Computed values

HSE06+D3(BJ) predicts that Pt3TaTeSe7 [Pm] (remark: doubtful: it includes the strain energy of another functional's geometry) has a formation enthalpy of -0.48 eV/atom.